DFT results

formula & case & functional & remark & result \\
\hline
Sb_W in a-W$_{39}$Si$_{23}$N$_{38}$ & site-averaged & RPBE on r2SCAN geometries & not checked against measurements; a learned potential made the glass; some hops differ from the host atom's; sites were chosen for an easy hop of the host's atom & binding energy to a neighbouring W vacancy (positive if they attract) 0.59 eV; activation energy of the vacancy hop relative to W's own (barrier difference less binding) -0.93 eV \\
K_W in a-W$_{2}$C & site-averaged & RPBE on r2SCAN geometries & not checked against measurements; a learned potential made the glass; some hops differ from the host atom's; only 1 site gave a value; sites were chosen for an easy hop of the host's atom & binding energy to a neighbouring W vacancy (positive if they attract) 0.97 eV \\